DFT results

formula; symmetry; system; theory; N(E) within ~0.4 eV of EF [states/eV per atom]
beta-MoGe2; I4/mmm; Re substituting for Mo, 1 in 9; PBEsol; 0.266